Hf₃NbC₄ in #221 by MS-PBEl → V/N 12.1 Å3/atom
Ir₂Ni in #71 by SG4 → V/N 12.9 Å3/atom
SrPtGa in #187 by mBEEF → V/N 24.4 Å3/atom
Pb₂SeTe in #166, +1.5% biaxial strain in the (0001) plane by PBEsol → V/N 31.2 Å3/atom